Simulation summary

[r²SCAN] YCuAl intermetallic [C2/m, no. 12], same cell size and shape as YCuZn: computed electronic band gap = 0.00 eV
[HISS] stannite-type copper zinc tin selenide: computed electronic band gap = 1.01 eV [experiment: Cu2ZnSnSe4 (I-4): band gap = 1.0 eV (direct)]
[r²SCAN] Cu₂ZnY₂Se₅ (copper zinc yttrium selenide) [Cm, no. 8], same cell size and shape as Cu₂ZnIn₂Se₅: computed electronic band gap = 0.96 eV
[r²SCAN] Ta₂As (tantalum arsenide) [P-62m, no. 189]: computed electronic band gap = 0.00 eV
[AM05] Sc₂PbTiO₆ (scandium lead titanium oxide) [R3, no. 146], +3.6% (0001) biaxial strain: computed electronic band gap = 2.33 eV
[revPBE0+SOC] CaLa₂TiO₆ (calcium lanthanum titanium oxide) [R3, no. 146]: computed electronic band gap = 5.99 eV
[HSE06] Hf₄N (hafnium nitride) [Cmmm, no. 65], same cell size and shape as Ti₄N: computed electronic band gap = 0.00 eV
[HISS] ZrSi₂CGe₂ [Imm2, no. 44], -1.5% (100) biaxial strain: computed electronic band gap = 0.00 eV